DFT results

r²SCAN gives Ni3As2Te2 (space group C2/m) a mean distance d_avg of the 5 nearest atoms from the As site of 2.460 Å.